Calculations on AlGa2PAs2 (#44) with PET-OMAD-S (machine-learned potential) yield a volume of 22 Å3/atom.

Calculations on ordered In0.75Ga0.25As (#156) with DFT-PBEsol yield a volume of 27 Å3/atom.